[HSE06-D3(BJ)//r²SCAN+rVV10] a-SiO2 with 4.1 OH/nm², etch step (*O)2SiF2 + HCl(g) + H2O(g) → (*O)SiClF2 + *OH + H2O(g) (HCl breaking the Si-O back bond, with H2O as the proton's relay; once the site has reacted with 1 HF), 1.45 nm² cell, Si site starting with 1.57 and 1.58 Å bonds to F and 1.59 and 1.61 Å bonds to O (remark: not checked against measurements; a proton is already shared or passed in the adsorbed state; one patch of a glass that a learned potential made; one site of one small amorphous model; the surface is metastable, as it has a lower form): coadsorption energy of the two molecules before reaction (negative = bound) = -1.19 eV
[r²SCAN+rVV10] β-Si3N4(0001) with 6.0 NH and 6.0 Si-H per nm², etch step (*N)2(*NH)SiH + HF(g) + H2O(g) → (*N)(*NH)SiHF + *NH + H2O(g) (HF breaking the Si-N back bond (to *N), with H2O as the proton's relay), periodic slab with a lateral area of 1.50 nm² (remark: not checked against measurements): coadsorption energy E_coads of both reactant molecules (negative = bound) = -1.05 eV, energy of the separated products relative to the separated reactants = -0.09 eV, reaction energy from separated reactants to separated products at the most favorable site found = -0.52 eV, final-state energy relative to the separated reactants (products still adsorbed) = -0.41 eV